Within r²SCAN on r²SCAN+rVV10 geometries, intact adsorbed EtCOOH on Ru(0001) surface with a 1/4 ML p(2×2) oxygen adlayer in hcp hollow sites (coverage 0.99 per nm²) is found to have an electron work function (EWF) with adsorbate of 4.34 eV.